First-principles data

transition-state theory on r2SCAN+rVV10 run on methylated amorphous SiO2 (a model of SiOCH), with 2.8 Si-CH3 and 1.4 OH per nm², reaction O-H* + Ru(acac)3 → O-Ru(acac)2* + Hacac (Ru(acac)3 = tris(acetylacetonato)ruthenium) at a full inhibitor layer of (dimethylamino)trimethylsilane (bound by SiMe3(NMe2) + H* → SiC3H9* + C2H7N; 0.7 per nm²), 1.45 nm² cell, gas at 10 Pa (remark: not checked against measurements; an unconfirmed saddle; crowded by its periodic images; one patch of a glass that a learned potential made; the separated products may be too high; the slab may have a lower form; with estimated vibrations) finished: log₁₀ of the net reaction rate per surface site (s⁻¹) at 150 °C, side reactions ignored = -16.0, log₁₀ of the net reaction rate per surface site (s⁻¹) at 250 °C, side reactions ignored = -13.0, log₁₀ of the net reaction rate per surface site (s⁻¹) at 350 °C, side reactions ignored = -11.1